LiLuRhSb [#216] / BLYP / polycrystalline longitudinal sound velocity 3.903 km/s / S-wave velocity of the polycrystalline material 2.019 km/s / elastic Debye temperature θD 253.3 K
SrTiP2O8 [#15] / r2SCAN (remark: doubtful) / direction-averaged hole mass mh (harmonic mean) 4.023 m0
Ga3Al3N5Sb [Pmm2] / PBEsol / density of electronic states g(E) within roughly 0.4 eV on either side of the Fermi level 0.129 states/eV per atom
Pt5Au [Cmmm], on the lattice of Pt5Ni / LDA / density of electronic states g(E) within roughly 0.2 eV on either side of the Fermi level 1.342 states/eV per atom
Nb3Al [P4/mmm] / HSE06 (remark: doubtful) / mean Fermi velocity ⟨vF⟩ 4.308 10⁵ m/s
PdCrO4 [#65], spiral magnetic structure, 120° turn angle / LDA / magnetic moment 0.0 μB per atom
Pd6BBi2 [#225] / PBEsol / formation energy per atom -0.3 eV atom⁻¹
Ca2CdPBi [#36] / r2SCANh / calculated bandgap 1.0 eV